Calculated properties

Li on Zn's site next to S on O's site in wurtzite ZnO (P63mc) (charge 0, spin 1/2, about Cs symmetry, nucleus: Zn with 3 O at 1.94 to 1.95 Å and 1 S at 2.28 Å, 2.28 Å from the atom with the most spin, mean of 2 alike) was studied in r²SCAN on HSE06 geometries (remark: this charge is never the stable one; the isotropic part lacks core polarization), where its isotropic hyperfine coupling constant of ⁶⁷Zn equals -12.8 MHz and its ⁶⁷Zn dipolar hyperfine coupling T (A∥ = a_iso + 2T) equals -1.79 MHz.